Ibam SiS2(110) on Fm-3m BaO(100), fit 2
functional: r2SCAN+rVV10
work of separation: 0.226 J/m²
shortest distance across: 3.42 Å
interface dipole: 0.299 eV

ZnSnP2(100)/tetragonal PbTiO3(100) junction
functional: r2SCAN+rVV10
work of separation: 0.420 J/m²
shortest distance across: 2.71 Å
interface dipole: -0.634 eV